{"compound": "cubic Li3Bi", "space_group": "Fm-3m", "method": "r2SCAN", "net moment [μB/atom]": 0.00}
{"compound": "KCuH2", "space_group": "Fddd", "method": "r2SCAN", "net moment [μB/atom]": 0.00}
{"compound": "potassium metagallate", "space_group": "Cmce", "method": "r2SCAN", "net moment [μB/atom]": 0.00}
{"compound": "NaFe5O8", "space_group": "F-43m", "method": "r²SCAN+U", "net moment [μB/atom]": 1.07}